Computed values

| Compound | Case | Theory | Remark | 8 eV total electron ionisation (EI) cross-section [Å²] | 10 eV total electron ionisation (EI) cross-section [Å²] | 12 eV total electron ionisation (EI) cross-section [Å²] | 15 eV total electron ionisation (EI) cross-section [Å²] | 20 eV total electron ionisation (EI) cross-section [Å²] | 30 eV total electron ionisation (EI) cross-section [Å²] |
|---|---|---|---|---|---|---|---|---|---|
| gaseous GaH2(NMe3) | name: dihydrido(trimethylamine)gallium | binary-encounter-Bethe (BEB) theory on G0W0 levels//ωB97X-D3(BJ) | not checked against measurements | 0.427 | 0.929 | 1.76 | 3.19 | 6.51 | 11.2 |
| gaseous Cu(acac)(SMe2) | name: (acetylacetonato)(dimethyl sulfide)copper | binary-encounter-Bethe (BEB) theory on G0W0 levels//ωB97X-D3(BJ) | not checked against measurements | 0.0812 | 0.845 | 1.97 | 4.51 | 10.6 | 19.8 |
| gaseous Cu(nacnac)(C2H4) | name: (N,N'-dimethyl-2,4-pentanediiminato)(ethylene)copper | binary-encounter-Bethe (BEB) theory on G0W0 levels//ωB97X-D3(BJ) | not checked against measurements | 0.354 | 1.24 | 2.48 | 5.37 | 12.0 | 22.0 |
| gaseous LuO | name: lutetium monoxide | binary-encounter-Bethe (BEB) theory on G0W0 levels//ωB97X-D3(BJ) | not checked against measurements | 0.220 | 0.743 | 1.59 | 2.66 | 4.04 | 5.63 |
| gaseous P(OMe)2 | name: dimethoxophosphorus | binary-encounter-Bethe (BEB) theory on G0W0 levels//ωB97X-D3(BJ) | not checked against measurements | 0.0310 | 0.291 | 0.692 | 1.83 | 4.37 | 8.40 |
| gaseous Te(OiPr)2 | name: diisopropoxotellurium | binary-encounter-Bethe (BEB) theory on G0W0 levels//ωB97X-D3(BJ) | not checked against measurements | 0.0142 | 0.621 | 1.58 | 4.18 | 9.97 | 18.3 |
| gaseous GaMe(OH2) | name: aqua(methyl)gallium | binary-encounter-Bethe (BEB) theory on G0W0 levels//ωB97X-D3(BJ) | not checked against measurements | 0.234 | 0.871 | 1.44 | 2.60 | 4.63 | 7.39 |
| gaseous Ru(dmpd) | name: (2,4-dimethylpentadienyl)ruthenium | binary-encounter-Bethe (BEB) theory on G0W0 levels//ωB97X-D3(BJ) | not checked against measurements | 0.783 | 2.38 | 4.26 | 7.62 | 13.6 | 21.6 |
| gaseous GaH2 | name: gallium dihydride | binary-encounter-Bethe (BEB) theory on G0W0 levels//ωB97X-D3(BJ) | not checked against measurements | 0.00174 | 0.311 | 0.675 | 1.37 | 2.46 | 3.68 |